[HSE] InTaO₄ (space group C2/m, #12): calculated band gap = 5.18 eV